DFT results

We ran rev-vdW-DF2 on an ordered monolayer of the phosphonic acid C11H23O3P (R-PO(OH)2 → RPO3H* + ½ H2, R = undec-10-enyl) on bare Pt(111) (5 molecules per nm², 1 per cell) (remark: this kind of calculation missed its lab check; such tilts were far too large; includes a rearrangement of the surface) and found that its chain tilt angle from the surface normal is 31 °.
When a Zn atom (neighbours O at 1.91, 2.01 and 2.06 Å; H at 1.64 Å; nearest metal Zn at 2.87 Å; 1.64 Å from the defect) at an O vacancy holding one H (charge -1; as H on metal; the missing O was bonded to 2 Ga and 1 Zn; nearest metals Ga at 1.4 Å, Ga at 2.0 Å, Zn at 2.0 Å, Ga at 3.3 Å and Ga at 3.5 Å) in amorphous gallium zinc oxide with an atomic Ga:Zn ratio of 1:1 is calculated with LAK ΔSCF on r2SCAN geometries (remark: not checked against measurements; a learned potential made the glass; metals trap two of the electrons; includes a lasting rearrangement of the glass; without the cell's charged background, about 0.2 eV higher per unit of positive charge), the core-electron binding energy shift ΔCEBE of Zn 2p from the Zn mean in the defect-free film is 0.15 eV.
When an O atom (bonded to 2 In and 2 Zn; 2.96 Å from the defect) at interstitial H (charge -1; as H on metal; nearest metals In at 1.9 Å, In at 2.0 Å, In at 2.2 Å, In at 3.0 Å and Zn at 3.3 Å) in amorphous In-Zn oxide (In:Zn = 2:1) is calculated with HSE06 on r2SCAN geometries (remark: such values missed their lab check; a learned potential made the glass; usually not the lowest form at this charge; includes a lasting rearrangement of the glass), the ¹⁷O quadrupolar coupling constant C_Q is -2.61 MHz.
When Ta replacing Hf adjacent to Mg replacing Hf in monoclinic HfO2 (charge -2, spin 1/2, about C1 symmetry, nucleus: Hf with 7 O at 2.06 to 2.24 Å, 3.44 Å from the atom with the most spin) is calculated with HSE06, the spin density integrated over the atom's Voronoi cell is 0.010 electrons and the d-orbital spin population in the atom's PAW sphere is 0.009 electrons.
When Ar at the (10-12)[1-210] symmetric tilt grain boundary of hcp Ru (1 solute atom per 0.69 nm²) is calculated with PBEsol (remark: only its sign in r2SCAN was checked against measurements), the Rice-Wang change in work of separation per solute atom, solute at its most stable site on either fracture surface (negative if embrittling) is -7.40 eV.
We ran PBEsol on rescaled r2SCAN geometries on a free-standing [110] nanowire (d = 0.77 nm) of Os2Al3 (#139) (15 atoms/cell, cell formula Al9Os6) and found that its density of states at the Fermi level is 0.939 states/(eV atom).
We ran optB88-vdW on rev-vdW-DF2 geometries on an ordered monolayer of the phosphonic acid C6H7O3P (R-PO(OH)2 → RPO3H* + H*, R = phenyl, H* on a surface anion) on bare (001)-oriented monoclinic ZrO2 surface (remark: not checked against measurements; the surface may rebuild to a lower form; a small difference, which magnifies errors; at one density or more, includes a rearrangement of the surface; at one density or more, protons moved, so the layer isn't quite the equation's product) and found that its reaction energy ΔE_r per molecule inserted into the monolayer (from 2.48 to 3.73 molecules/nm², negative if downhill) is -3.2 eV.
We ran ωB97X-D3(BJ) on NiCl2(g) + (CH3)3CNH2(g) → Ni((CH3)3CNH)Cl(g) + HCl(g) and found that its r(Ni–N) for the bond formed in the first product is 1.77 Å, its Ni-N Mayer BO (bond formed, product 1) is 1.08, its Hirshfeld charge q(Ni) in the first product is 0.34 e, its distance between the newly bonded H and Cl atoms in the second product is 1.28 Å and its Mayer bond index for the H-Cl bond formed in the second product is 0.99.
We ran optB88-vdW//rev-vdW-DF2 on MoBr4 on H-precovered Mo(110) (10.7 H/nm²) (surface cell area 1.12 nm²) (remark: the same calculation in rev-vdW-DF2 missed its lab check on clean surfaces; it may split as it lands; an adsorbed state may be short-lived) and found that its coverage-induced change in adsorption energy from the clean surface (positive if weaker) is 1.39 eV.
We ran r2SCAN ΔSCF on S replacing N adjacent to Ge replacing Al in AlN (charge 0, atom: Ge with 3 N at 2.00 Å, 2 Al at 2.47 to 2.48 Å and 1 S at 2.49 Å, part of the defect) (remark: such values missed their lab check) and found that its Ge 2p core-level shift with respect to Ge_Al in the +1 charge state is -2.19 eV, its initial-state component of the Ge 2p XPS chemical shift, referenced to germanium substituting for aluminum in the +1 charge state is -1.85 eV and its final-state component of the Ge 2p CLS (vs. Ge_Al with q = +1) is -0.34 eV.
When an O atom (of a hydroxyl; neighbours Ga at 1.93 Å (which has 4 O), Zn at 2.18 Å (3 O), Ga at 2.23 Å (5 O); H at 1.008 Å; 1.01 Å from the defect) at interstitial H (charge -1; as a hydroxyl; nearest metals Ga at 2.4 Å, Ga at 2.6 Å, Zn at 2.6 Å, Ga at 2.7 Å and Zn at 2.9 Å) in amorphous gallium zinc oxide with an atomic Ga:Zn ratio of 5:1 is calculated with LAK on r2SCAN geometries (remark: such values missed their lab check; a learned potential made the glass; metals trap two of the electrons; includes a lasting rearrangement of the glass), the ¹⁷O quadrupolar coupling constant C_Q is -4.06 MHz and the EFG asymmetry parameter η is 0.34.
When acetylacetone (enol) adsorbed on bare anatase TiO2(001) (coverage 0.78 per nm², intact) is calculated with r2SCAN+rVV10 (remark: the real surface's reconstruction is left out; the surface is metastable, as it has a lower form; at best metastable, as a reacted form is lower in r2SCAN+rVV10; a bond of the surface opens), the ΔE_ads (negative means binding) is -2.36 eV.